| crystal | space group | system | functional | remark | integrated p spin density inside the atomic PAW sphere [electrons] |
|---|---|---|---|---|---|
| α-quartz SiO2 | P3221, trigonal | C_Si-N_O complex, charge 0, spin 1/2, about C1 symmetry, nucleus: N with 1 C at 1.43 Å and 1 Si at 1.74 Å, part of the defect and with the most spin | HSE06 | - | 0.558 |
| monoclinic HfO2 | - | point defect Si_Hf, charge +1, spin 1/2, about C1 symmetry, nucleus: O with 3 Hf at 2.07 to 2.19 Å and 1 O at 2.19 Å, with the most spin | HSE06 | - | 0.428 |
| anatase (TiO2) | - | point defect Al_Ti, charge 0, spin 1/2, about Cs symmetry, nucleus: O with 2 Ti at 1.88 to 2.00 Å and 1 Al at 1.89 Å, 2.65 Å from the atom with the most spin, mean of 2 alike | HSE06 | a lower, rearranged state exists | 0.030 |
| sinoite (Si2N2O) | - | F_O-v_Si complex, charge -1, spin 1, about C1 symmetry, nucleus: N with 2 Si at 1.69 to 1.71 Å, 3.04 Å from the atom with the most spin | HSE06 | - | 0.500 |
| beta-Si3N4 | P63/m, hexagonal | point defect C_i, charge +3, spin 1/2, about Cs symmetry, nucleus: N with 1 C at 1.41 Å and 2 Si at 1.73 Å, 1.41 Å from the atom with the most spin | HSE06 | - | 0.083 |
| theta-Al2O3 | - | point defect v_Al, charge +1, spin 1, on the Al site with 4 O at a mean 1.77 Å, about C1 symmetry, nucleus: O with 4 Al at 1.80 to 2.04 Å, 2.63 Å from the atom with the most spin | HSE06 | the state is in doubt | 0.026 |
| monoclinic ZrO2 | P21/c | Si on Zr's site, charge +1, spin 1/2, about C1 symmetry, nucleus: O with 1 Si at 1.62 Å and 2 Zr at 2.17 to 2.19 Å, 2.73 Å from the atom with the most spin | HSE06 | - | 0.013 |
| zincite (ZnO) | - | point defect P_O, charge 0, spin 1/2, about C1 symmetry, nucleus: O with 4 Zn at 1.96 to 1.98 Å, 3.29 Å from the atom with the most spin | HSE06 | - | 0.022 |
| InGaZnO4 | P2/m, monoclinic | point defect Hg_Ga, Ga and Zn ordered in rows, charge 0, spin 1/2, about Cs symmetry, nucleus: O with 2 Zn at 1.94 Å, 1 Ga at 2.02 Å and 1 Hg at 2.20 Å, 2.72 Å from the atom with the most spin | HSE06 | - | 0.118 |